Simulation summary

| Formula | Symmetry | Theory | net magnetic moment μ [μ_B/atom] |
|---|---|---|---|
| HfZr2VO8 | P-4m2 | DFT (PBEsol) | 0.08 |
| orthorhombic BiCrO₈S₂ | Aem2 | r2SCAN meta-GGA | 0.08 |